Relaxed structures from a DFT study of these cases:
- bis(ethylcyclopentadienyl)ruthenium adsorbed on a full inhibitor layer of butyl(dimethylamino)dimethylsilane (bound by SiMe2(nBu)(NMe2) → SiC8H20N* + ½ H2; 1.3 per nm²) on bare Cu(111)
- the reaction Ru(EtCp)2 → C14H17Ru* + H* (by C-H scission; Ru(EtCp)2 = bis(ethylcyclopentadienyl)ruthenium) at a full inhibitor layer of butyl(dimethylamino)dimethylsilane (bound by SiMe2(nBu)(NMe2) → SiC8H20N* + ½ H2; 1.3 per nm²) on bare Cu(111)
- the reaction [C8H20NSi]* + Ru(EtCp)2 → EtCp* + [C8H20NSi]Ru(EtCp)* (Ru(EtCp)2 = bis(ethylcyclopentadienyl)ruthenium) at a full inhibitor layer of butyl(dimethylamino)dimethylsilane (bound by SiMe2(nBu)(NMe2) → SiC8H20N* + ½ H2; 1.3 per nm²) on bare Cu(111)
- bis(ethylcyclopentadienyl)ruthenium adsorbed on a full inhibitor layer of butyl(dimethylamino)dimethylsilane (bound by SiMe2(nBu)(NMe2) → SiC8H20N* + ½ H2; 1.3 per nm²), less one molecule per cell, on bare Cu(111)
- the reaction Ru(EtCp)2 → C14H17Ru* + H* (by C-H scission; Ru(EtCp)2 = bis(ethylcyclopentadienyl)ruthenium) at a full inhibitor layer of butyl(dimethylamino)dimethylsilane (bound by SiMe2(nBu)(NMe2) → SiC8H20N* + ½ H2; 1.3 per nm²), less one molecule per cell, on bare Cu(111)
- the reaction [C8H20NSi]* + Ru(EtCp)2 → EtCp* + [C8H20NSi]Ru(EtCp)* (Ru(EtCp)2 = bis(ethylcyclopentadienyl)ruthenium) at a full inhibitor layer of butyl(dimethylamino)dimethylsilane (bound by SiMe2(nBu)(NMe2) → SiC8H20N* + ½ H2; 1.3 per nm²), less one molecule per cell, on bare Cu(111)

They can include metastable forms and reference structures, such as a clean host or a free molecule. Learned potentials proposed many of the starting structures, and made any amorphous part.

A slab (C30Cu108H58N2RuSi2), relaxed in r2SCAN+rVV10 with the first 54 atoms held:
201
Lattice="13.0813 0 0 -6.5407 11.3288 0 0 0 27.5" pbc="T T F"
Cu 2.907 0 6
Cu 7.267 0 6
Cu 11.628 0 6
Cu 0.727 1.259 6
Cu 5.087 1.259 6
Cu 9.448 1.259 6
Cu -1.454 2.518 6
Cu 2.907 2.518 6
Cu 7.267 2.518 6
Cu 0.727 3.776 6
Cu 5.087 3.776 6
Cu 9.448 3.776 6
Cu -1.454 5.035 6
Cu 2.907 5.035 6
Cu 7.267 5.035 6
Cu -3.634 6.294 6
Cu 0.727 6.294 6
Cu 5.087 6.294 6
Cu -1.454 7.553 6
Cu 2.907 7.553 6
Cu 7.267 7.553 6
Cu -3.634 8.811 6
Cu 0.727 8.811 6
Cu 5.087 8.811 6
Cu -5.814 10.07 6
Cu -1.453 10.07 6
Cu 2.907 10.07 6
Cu 1.454 0 8.055
Cu 5.814 0 8.055
Cu 10.174 0 8.055
Cu -0.727 1.259 8.055
Cu 3.634 1.259 8.055
Cu 7.994 1.259 8.055
Cu 1.454 2.518 8.055
Cu 5.814 2.518 8.055
Cu 10.174 2.518 8.055
Cu -0.727 3.776 8.055
Cu 3.634 3.776 8.055
Cu 7.994 3.776 8.055
Cu -2.907 5.035 8.055
Cu 1.454 5.035 8.055
Cu 5.814 5.035 8.055
Cu -0.727 6.294 8.055
Cu 3.634 6.294 8.055
Cu 7.994 6.294 8.055
Cu -2.907 7.553 8.055
Cu 1.454 7.553 8.055
Cu 5.814 7.553 8.055
Cu -5.087 8.811 8.055
Cu -0.727 8.811 8.055
Cu 3.634 8.811 8.055
Cu -2.907 10.07 8.055
Cu 1.454 10.07 8.055
Cu 5.814 10.07 8.055
Cu 4.365 0.024 10.135
Cu 2.174 1.239 10.093
Cu 10.892 1.248 10.079
Cu 6.513 1.256 10.094
Cu -0.011 2.496 10.084
Cu 4.352 2.498 10.111
Cu 8.695 2.506 10.088
Cu -2.17 3.786 10.122
Cu 2.171 3.759 10.079
Cu 6.526 3.76 10.089
Cu -0.015 5.014 10.084
Cu 4.355 5.01 10.096
Cu 8.729 5.041 10.114
Cu -2.2 6.274 10.135
Cu 2.161 6.288 10.123
Cu 6.529 6.293 10.069
Cu 0.001 7.535 10.091
Cu 8.731 7.523 10.125
Cu 4.336 7.557 10.143
Cu -2.181 8.785 10.098
Cu 2.2 8.795 10.126
Cu 6.522 8.809 10.103
Cu -4.361 10.057 10.08
Cu -0.005 10.054 10.08
Cu 4.35 10.055 10.124
Cu 2.185 11.305 10.099
Cu 6.538 11.314 10.091
Cu 11.644 0.023 12.109
Cu 0.72 1.227 12.146
Cu 9.445 1.27 12.111
Cu 2.861 2.481 12.124
Cu 7.275 2.507 12.136
Cu 11.626 2.502 12.116
Cu 0.727 3.708 12.104
Cu 9.439 3.749 12.102
Cu 2.89 4.968 12.108
Cu 7.245 5.031 12.072
Cu 0.691 6.219 12.125
Cu 5.087 6.254 12.094
Cu -1.457 7.563 12.131
Cu 7.243 7.551 12.093
Cu -3.642 8.819 12.111
Cu 0.732 8.819 12.092
Cu -5.806 10.062 12.128
Cu -1.469 10.064 12.098
Cu -3.646 11.315 12.148
Cu 0.714 11.325 12.06
Cu 5.054 3.762 12.151
Cu -1.454 5.03 12.23
Cu 2.859 7.456 12.23
Cu 5.098 8.816 12.203
Cu 2.913 10.096 12.197
Cu 5.078 1.274 12.306
Cu 9.402 6.277 12.311
C -0.802 6.156 13.908
C 5.66 2.325 14.023
H 6.723 2.629 14.101
H -0.848 7.257 14.073
H 5.078 3.238 14.249
H 0.189 5.866 14.293
H 5.558 6.329 14.26
C 2.061 8.766 14.299
H 0.988 8.913 14.332
C 3.058 9.791 14.338
H 0.05 10.68 14.379
H 10.272 3.283 14.546
C 2.707 7.522 14.535
H 2.871 10.848 14.476
N 9.431 6.238 14.622
H 8.315 8.031 14.614
C 4.309 9.152 14.608
H -1.639 10.269 14.599
H -0.339 3.01 14.687
H 8.379 4.415 14.693
H 7.375 5.854 14.706
H 2.203 6.582 14.707
C 4.082 7.772 14.773
H -3.026 8.257 14.757
H 5.241 9.666 14.801
H 11.241 1.066 14.994
H 0.581 0.602 15.111
C 8.301 5.428 15.087
Si -2.064 5.568 15.125
C -3.858 7.622 15.072
C -0.773 10.716 15.109
C 5.085 6.748 15.17
H 8.172 0.938 15.267
H 2.977 1.379 15.443
C 10.825 3.726 15.387
H 3.771 5.038 15.363
Si 5.378 1.193 15.451
C -0.97 2.929 15.585
H 8.127 2.639 15.72
H 5.896 7.233 15.724
C 11.818 1.455 15.845
H -0.573 9.883 15.882
C -0.007 0.626 16.034
C 4.502 5.587 15.964
C 8.021 1.621 16.107
C 3.717 1.49 16.249
H 5.288 4.882 16.244
H 8.242 5.393 16.189
H -3.958 7.68 16.165
H 10.189 3.604 16.276
H -4.29 10.518 16.263
H 6.305 10.923 16.312
H -0.379 3.337 16.417
H 3.69 2.558 16.504
N 6.687 1.43 16.714
H 11.173 1.371 16.729
H 0.62 1.05 16.823
C -1.668 6.302 16.816
H -1.489 7.378 16.751
H -2.724 9.979 16.834
H 8.803 1.449 16.85
H 4.005 5.932 16.875
H 3.195 9.024 16.9
C -3.62 10.533 17.128
H -0.763 5.84 17.222
H 6.543 3.454 17.324
Ru 0.25 10.701 17.318
C 3.298 0.646 17.459
H -2.473 6.136 17.54
H 0.81 7.852 17.495
H 3.649 10.5 17.731
C 6.484 2.446 17.752
H 2.441 1.125 17.948
C 3.203 9.511 17.878
C 0.73 8.741 18.103
H -4.505 8.794 18.104
H 4.099 0.624 18.21
H 5.51 2.317 18.221
C -4.28 9.842 18.313
H 5.072 8.576 18.445
C 1.801 9.66 18.359
H 7.259 2.352 18.516
H -5.218 10.337 18.577
H -1.431 8.791 18.685
C -0.454 9.249 18.714
C 4.063 8.693 18.846
H 3.639 7.698 18.994
H -3.635 9.875 19.196
C 1.276 10.721 19.175
C -0.121 10.479 19.385
H 8.387 0.231 19.55
H 4.136 9.175 19.823
H -0.799 11.09 19.963

A slab (C30Cu108H58N2RuSi2), relaxed in r2SCAN+rVV10 with the first 54 atoms held:
201
Lattice="13.0813 0 0 -6.5407 11.3288 0 0 0 27.5" pbc="T T F"
Cu 2.907 0 6
Cu 7.267 0 6
Cu 11.628 0 6
Cu 0.727 1.259 6
Cu 5.087 1.259 6
Cu 9.448 1.259 6
Cu -1.454 2.518 6
Cu 2.907 2.518 6
Cu 7.267 2.518 6
Cu 0.727 3.776 6
Cu 5.087 3.776 6
Cu 9.448 3.776 6
Cu -1.454 5.035 6
Cu 2.907 5.035 6
Cu 7.267 5.035 6
Cu -3.634 6.294 6
Cu 0.727 6.294 6
Cu 5.087 6.294 6
Cu -1.454 7.553 6
Cu 2.907 7.553 6
Cu 7.267 7.553 6
Cu -3.634 8.811 6
Cu 0.727 8.811 6
Cu 5.087 8.811 6
Cu -5.814 10.07 6
Cu -1.453 10.07 6
Cu 2.907 10.07 6
Cu 1.454 0 8.055
Cu 5.814 0 8.055
Cu 10.174 0 8.055
Cu -0.727 1.259 8.055
Cu 3.634 1.259 8.055
Cu 7.994 1.259 8.055
Cu 1.454 2.518 8.055
Cu 5.814 2.518 8.055
Cu 10.174 2.518 8.055
Cu -0.727 3.776 8.055
Cu 3.634 3.776 8.055
Cu 7.994 3.776 8.055
Cu -2.907 5.035 8.055
Cu 1.454 5.035 8.055
Cu 5.814 5.035 8.055
Cu -0.727 6.294 8.055
Cu 3.634 6.294 8.055
Cu 7.994 6.294 8.055
Cu -2.907 7.553 8.055
Cu 1.454 7.553 8.055
Cu 5.814 7.553 8.055
Cu -5.087 8.811 8.055
Cu -0.727 8.811 8.055
Cu 3.634 8.811 8.055
Cu -2.907 10.07 8.055
Cu 1.454 10.07 8.055
Cu 5.814 10.07 8.055
Cu 4.367 0.02 10.121
Cu 2.17 1.237 10.077
Cu 10.893 1.243 10.08
Cu 6.523 1.255 10.089
Cu -0.01 2.498 10.078
Cu 4.356 2.501 10.097
Cu 8.7 2.505 10.083
Cu -2.168 3.787 10.118
Cu 2.168 3.764 10.064
Cu 6.532 3.76 10.084
Cu -0.014 5.018 10.082
Cu 4.359 5.015 10.097
Cu 8.727 5.039 10.106
Cu -2.202 6.277 10.127
Cu 2.165 6.299 10.126
Cu 6.527 6.292 10.073
Cu -0.008 7.535 10.081
Cu 8.728 7.524 10.118
Cu 4.341 7.561 10.145
Cu -2.182 8.786 10.099
Cu 2.197 8.799 10.125
Cu 6.516 8.803 10.112
Cu 4.352 10.044 10.141
Cu -4.362 10.05 10.068
Cu -0.007 10.059 10.072
Cu 2.185 11.306 10.099
Cu 6.535 11.31 10.088
Cu 11.642 0.018 12.111
Cu 0.715 1.231 12.135
Cu 9.444 1.27 12.105
Cu 2.858 2.49 12.081
Cu 7.28 2.504 12.131
Cu 11.628 2.502 12.114
Cu 0.723 3.717 12.096
Cu 5.065 3.76 12.142
Cu 9.434 3.756 12.089
Cu 2.886 4.974 12.084
Cu 7.246 5.032 12.079
Cu 0.698 6.24 12.118
Cu 5.089 6.26 12.104
Cu 7.259 7.541 12.101
Cu -1.465 7.558 12.137
Cu -3.642 8.813 12.113
Cu 0.707 8.818 12.072
Cu -5.792 10.065 12.117
Cu -1.467 10.066 12.108
Cu -3.643 11.31 12.108
Cu 0.711 11.311 12.072
Cu -1.454 5.043 12.215
Cu 2.866 7.493 12.234
Cu 2.889 10.096 12.201
Cu 5.086 1.272 12.254
Cu 9.398 6.271 12.298
Cu 5.116 8.798 12.252
C -0.841 6.2 13.901
C 5.67 2.346 13.97
H -0.954 7.293 14.083
H 6.753 2.415 14.185
H 5.247 3.35 14.186
H 2.665 0.915 14.348
H 0.176 5.972 14.263
H 10.316 3.24 14.404
C 4.395 9.577 14.445
C 2.978 9.747 14.378
H 2.453 5.564 14.504
C 2.388 8.449 14.468
H -1.433 10.224 14.514
H 5.12 10.376 14.532
H 2.456 10.686 14.517
C 3.419 7.484 14.584
C 4.663 8.193 14.552
H 1.328 8.253 14.591
N 9.435 6.162 14.723
H 5.633 7.747 14.735
H 8.354 7.973 14.734
H 8.377 4.343 14.839
H 7.366 5.785 14.772
H -2.98 8.166 14.818
H -1.099 3.268 14.86
H 4.161 5.506 14.864
Si -2.039 5.483 15.118
C 3.245 6.073 15.068
H 0.137 10.739 15.142
Si 4.938 1.231 15.219
C 10.989 3.612 15.19
C 8.293 5.373 15.19
C -3.813 7.549 15.168
C 3.079 1.154 15.34
C -0.94 10.8 15.316
H -5.87 11.274 15.55
H 9.785 1.181 15.63
H 2.65 2.131 15.593
H 11.502 1.072 15.905
H -3.59 10.421 15.952
H -1.14 10.142 16.222
C 2.637 0.076 16.316
H 8.211 5.38 16.291
H -3.876 7.621 16.266
C 10.568 1.42 16.36
H 7.063 3.008 16.434
C 1.128 0.037 16.544
C 10.638 2.936 16.517
H 7.452 1.281 16.576
C 2.906 6.019 16.56
C -1.563 6.106 16.835
H 2.005 6.6 16.766
H -1.406 7.187 16.807
H 0.795 1.001 16.948
N 5.416 1.759 16.919
H 9.675 3.305 16.898
H 4.818 3.797 16.894
H 2.726 4.992 16.889
C 6.851 2.09 16.994
H 7.542 9.262 17.032
H -0.621 5.645 17.15
H 3.719 6.438 17.159
H -1.7 3.192 17.282
H 3.094 0.228 17.354
H 0.631 8.409 17.434
C -5.865 10.223 17.438
H 3.596 2.662 17.508
C 4.66 2.886 17.486
H 1.494 9.934 17.452
H 6.129 10.193 17.525
H 3.718 10.924 17.497
H -2.314 5.885 17.6
C 10.323 0.674 17.664
Ru -1.571 11.158 17.813
H 7.147 2.245 18.034
H 9.39 0.998 18.137
C 0.986 9.206 18.093
H 11.131 0.856 18.378
H -5.448 10.321 18.445
H 4.996 3.076 18.509
H 2.831 8.192 18.601
H -1.827 8.33 18.614
C -0.18 9.856 18.76
C -1.496 9.301 18.95
C 1.982 8.647 19.111
H 7.238 0.475 19.427
C -0.166 11.155 19.374
C -2.283 10.271 19.631
H 1.513 7.89 19.743
H 2.358 9.442 19.758
C 5.068 0.093 19.915
H -3.332 10.17 19.872
H 4.759 0.97 20.463

A slab (C16Cu108H40N2Si2), relaxed in r2SCAN+rVV10 with the first 54 atoms held:
168
Lattice="13.0813 0 0 -6.5407 11.3288 0 0 0 25" pbc="T T F"
Cu 2.907 0 6
Cu 7.267 0 6
Cu 11.628 0 6
Cu 0.727 1.259 6
Cu 5.087 1.259 6
Cu 9.448 1.259 6
Cu -1.454 2.518 6
Cu 2.907 2.518 6
Cu 7.267 2.518 6
Cu 0.727 3.776 6
Cu 5.087 3.776 6
Cu 9.448 3.776 6
Cu -1.454 5.035 6
Cu 2.907 5.035 6
Cu 7.267 5.035 6
Cu -3.634 6.294 6
Cu 0.727 6.294 6
Cu 5.087 6.294 6
Cu -1.454 7.553 6
Cu 2.907 7.553 6
Cu 7.267 7.553 6
Cu -3.634 8.811 6
Cu 0.727 8.811 6
Cu 5.087 8.811 6
Cu -5.814 10.07 6
Cu -1.453 10.07 6
Cu 2.907 10.07 6
Cu 1.454 0 8.056
Cu 5.814 0 8.056
Cu 10.174 0 8.056
Cu -0.727 1.259 8.056
Cu 3.634 1.259 8.056
Cu 7.994 1.259 8.056
Cu 1.454 2.518 8.056
Cu 5.814 2.518 8.056
Cu 10.174 2.518 8.056
Cu -0.727 3.776 8.056
Cu 3.634 3.776 8.056
Cu 7.994 3.776 8.056
Cu -2.907 5.035 8.056
Cu 1.454 5.035 8.056
Cu 5.814 5.035 8.056
Cu -0.727 6.294 8.056
Cu 3.634 6.294 8.056
Cu 7.994 6.294 8.056
Cu -2.907 7.553 8.056
Cu 1.454 7.553 8.056
Cu 5.814 7.553 8.056
Cu -5.087 8.811 8.056
Cu -0.727 8.811 8.056
Cu 3.634 8.811 8.056
Cu -2.907 10.07 8.056
Cu 1.454 10.07 8.056
Cu 5.814 10.07 8.056
Cu 4.367 0.018 10.127
Cu 2.173 1.243 10.085
Cu 6.528 1.242 10.105
Cu 10.893 1.25 10.088
Cu -0.008 2.508 10.084
Cu 4.358 2.501 10.105
Cu 8.695 2.499 10.108
Cu -2.167 3.792 10.123
Cu 2.176 3.774 10.082
Cu 6.533 3.753 10.094
Cu -0.012 5.031 10.096
Cu 4.365 5.005 10.118
Cu 8.727 5.039 10.122
Cu -2.211 6.281 10.141
Cu 2.157 6.285 10.115
Cu 6.525 6.283 10.084
Cu -0.009 7.535 10.093
Cu 4.352 7.54 10.088
Cu 8.72 7.516 10.14
Cu -2.184 8.782 10.107
Cu 2.182 8.797 10.09
Cu 6.532 8.8 10.087
Cu -4.369 10.053 10.081
Cu -0.011 10.056 10.082
Cu 4.355 10.057 10.098
Cu 2.177 11.313 10.089
Cu 6.531 11.316 10.094
Cu 0.699 1.228 12.127
Cu 9.445 1.225 12.127
Cu 2.859 2.503 12.088
Cu 11.629 2.493 12.113
Cu 0.728 3.731 12.102
Cu 9.434 3.74 12.091
Cu 2.894 5.015 12.131
Cu 7.231 5.03 12.081
Cu 5.065 6.282 12.135
Cu 2.902 7.537 12.137
Cu 7.216 7.553 12.116
Cu -3.65 8.814 12.113
Cu 0.748 8.81 12.103
Cu 5.068 8.795 12.141
Cu 2.913 10.049 12.144
Cu 7.249 10.05 12.126
Cu -1.457 10.057 12.108
Cu -3.655 11.306 12.107
Cu 0.745 11.281 12.104
Cu 5.073 11.31 12.134
Cu 5.092 1.254 12.246
Cu 7.267 2.489 12.175
Cu 5.06 3.756 12.179
Cu -1.441 5.055 12.207
Cu 0.737 6.266 12.17
Cu -1.449 7.56 12.151
Cu 9.379 6.27 12.348
C 5.695 2.349 13.906
C -0.871 6.213 13.89
H -0.97 7.304 14.097
H 2.928 0.766 14.169
H 6.771 2.403 14.185
H 5.304 3.362 14.153
H 10.089 3.32 14.309
H 0.134 5.976 14.278
N 9.379 6.228 14.599
H -1.3 3.234 14.676
H 8.351 8.075 14.652
H -2.973 8.222 14.735
H -1.238 10.282 14.688
H 8.238 4.447 14.772
H 7.293 5.942 14.754
H -5.712 11.085 14.836
C 10.83 3.626 15.068
Si -2.121 5.497 15.07
C 8.218 5.481 15.119
C -3.824 7.623 15.069
C 3.12 1.16 15.185
H 2.642 2.149 15.177
H 0.303 10.967 15.176
Si 4.981 1.312 15.327
C -0.764 10.951 15.416
H 10.997 0.989 15.592
H 9.287 1.346 15.592
C 0.944 0.06 15.886
H 0.445 1.034 15.968
C 2.431 0.233 16.184
C 10.201 1.443 16.194
H 8.194 5.493 16.219
H -3.885 7.671 16.165
H -3.628 10.575 16.154
C 10.503 2.927 16.39
H -0.892 10.515 16.411
H 5.75 10.249 16.527
H 3.75 3.492 16.631
H 5.353 4.249 16.658
H 7.28 9.39 16.692
N 5.333 2.123 16.828
C -1.709 6.056 16.813
C 6.803 10.37 16.786
H 9.646 3.403 16.882
H -1.516 7.129 16.863
H 7.365 2.76 16.964
H -1.736 3.039 17.083
C 4.745 3.426 17.073
H -0.802 5.545 17.149
H 2.569 0.605 17.206
H 7.077 1.032 17.241
C 6.661 2.027 17.397
H 3.216 10.985 17.353
C 10.05 0.696 17.511
H -2.499 5.817 17.53
H 6.86 10.664 17.838
H 10.992 0.695 18.064
H 9.296 1.165 18.147
H 4.647 3.604 18.15
H 6.628 2.212 18.478

A slab (C22Cu108H38NRuSi), relaxed in r2SCAN+rVV10 with the first 54 atoms held:
171
Lattice="13.0813 0 0 -6.5407 11.3288 0 0 0 27.5" pbc="T T F"
Cu 2.907 0 6
Cu 7.267 0 6
Cu 11.628 0 6
Cu 0.727 1.259 6
Cu 5.087 1.259 6
Cu 9.448 1.259 6
Cu -1.454 2.518 6
Cu 2.907 2.518 6
Cu 7.267 2.518 6
Cu 0.727 3.776 6
Cu 5.087 3.776 6
Cu 9.448 3.776 6
Cu -1.454 5.035 6
Cu 2.907 5.035 6
Cu 7.267 5.035 6
Cu -3.634 6.294 6
Cu 0.727 6.294 6
Cu 5.087 6.294 6
Cu -1.454 7.553 6
Cu 2.907 7.553 6
Cu 7.267 7.553 6
Cu -3.634 8.811 6
Cu 0.727 8.811 6
Cu 5.087 8.811 6
Cu -5.814 10.07 6
Cu -1.453 10.07 6
Cu 2.907 10.07 6
Cu 1.454 0 8.055
Cu 5.814 0 8.055
Cu 10.174 0 8.055
Cu -0.727 1.259 8.055
Cu 3.634 1.259 8.055
Cu 7.994 1.259 8.055
Cu 1.454 2.518 8.055
Cu 5.814 2.518 8.055
Cu 10.174 2.518 8.055
Cu -0.727 3.776 8.055
Cu 3.634 3.776 8.055
Cu 7.994 3.776 8.055
Cu -2.907 5.035 8.055
Cu 1.454 5.035 8.055
Cu 5.814 5.035 8.055
Cu -0.727 6.294 8.055
Cu 3.634 6.294 8.055
Cu 7.994 6.294 8.055
Cu -2.907 7.553 8.055
Cu 1.454 7.553 8.055
Cu 5.814 7.553 8.055
Cu -5.087 8.811 8.055
Cu -0.727 8.811 8.055
Cu 3.634 8.811 8.055
Cu -2.907 10.07 8.055
Cu 1.454 10.07 8.055
Cu 5.814 10.07 8.055
Cu 4.352 0.002 10.113
Cu 2.185 1.246 10.106
Cu 6.513 1.247 10.106
Cu 10.894 1.245 10.084
Cu 0 2.51 10.091
Cu 4.359 2.509 10.11
Cu 8.716 2.507 10.076
Cu -2.177 3.78 10.111
Cu 2.172 3.756 10.121
Cu 6.532 3.769 10.092
Cu -0.015 5.031 10.091
Cu 4.358 5.018 10.098
Cu 8.727 5.047 10.137
Cu 2.164 6.277 10.104
Cu 6.532 6.285 10.093
Cu -0.005 7.531 10.088
Cu 4.351 7.536 10.097
Cu 8.73 7.519 10.138
Cu -2.194 8.804 10.082
Cu 2.175 8.794 10.092
Cu 6.54 8.795 10.088
Cu 4.355 10.048 10.092
Cu -4.362 10.078 10.103
Cu -0.014 10.054 10.084
Cu 2.178 11.309 10.076
Cu 6.536 11.31 10.085
Cu -2.198 6.263 10.159
Cu 0.711 1.224 12.095
Cu 9.433 1.224 12.104
Cu 7.266 2.513 12.093
Cu 11.61 2.459 12.102
Cu 9.427 3.745 12.1
Cu 0.707 3.758 12.12
Cu 2.91 5.034 12.118
Cu 7.242 5.022 12.123
Cu 5.076 6.28 12.142
Cu 2.897 7.536 12.145
Cu 7.245 7.539 12.125
Cu -1.441 7.587 12.081
Cu -3.65 8.825 12.102
Cu 0.73 8.806 12.134
Cu 5.075 8.786 12.136
Cu 2.903 10.042 12.129
Cu 7.253 10.041 12.126
Cu -1.458 10.074 12.114
Cu 0.739 11.299 12.077
Cu 5.077 11.292 12.12
Cu 5.075 1.269 12.223
Cu 2.921 2.495 12.182
Cu 5.08 3.768 12.165
Cu -1.427 4.995 12.229
Cu 0.72 6.291 12.151
Cu -3.633 11.318 12.228
Cu -3.624 6.29 12.362
H 1.977 3.354 14.08
C -0.75 4.974 14.117
H 1.049 0.793 14.219
H 6.71 1.049 14.25
H 9.15 3.43 14.285
H -0.238 4.052 14.426
H -0.077 5.796 14.402
H 8.95 1.036 14.508
Ru 3.689 1.218 14.518
H -3.32 8.521 14.476
H 11.216 2.019 14.631
N -3.362 6.403 14.578
H -1.728 7.751 14.59
H -1.159 10.068 14.596
H 7.776 7.198 14.784
H 4.308 10.793 14.839
C 5.859 0.897 14.9
H 7.856 5.436 14.862
C -2.764 7.699 14.944
C 1.465 1.376 15.039
C 1.968 2.719 14.965
H 6.451 3.525 15.081
H 6.42 10.261 15.118
C -1.371 10.999 15.105
C 9.754 3.517 15.208
Si -2.281 5.066 15.155
C 8.364 6.353 15.158
C 10.483 2.193 15.437
C 9.5 1.029 15.464
H -4.996 9.845 15.466
H 2.848 10.197 15.617
C 3.596 10.993 15.646
C 5.299 1.894 15.77
H 4.941 3.993 15.833
C 5.782 3.301 15.919
C 7.111 10.021 15.929
H 9.017 3.662 16.009
H -2.773 7.849 16.033
C -2.347 11.211 16.128
H 8.746 1.207 16.241
C 1.879 3.268 16.278
H 8.394 6.416 16.257
C 1.115 1.122 16.399
H 11.065 2.224 16.367
H 6.772 9.09 16.387
H -3.026 10.469 16.52
C 4.302 1.236 16.567
H 2.186 4.268 16.555
H 4.132 10.922 16.596
C -1.8 5.44 16.934
H -1.131 6.298 17.019
C -5.896 11.146 16.951
C 1.34 2.304 17.13
H 3.691 1.706 17.321
C 6.493 3.516 17.257
H 6.895 4.53 17.323
H -1.26 4.572 17.325
H 7.318 2.812 17.384
H 6.202 11.288 17.418
H -2.665 5.61 17.581
H -5.237 10.853 17.781
H 5.803 3.373 18.091
H 1.2 2.411 18.2
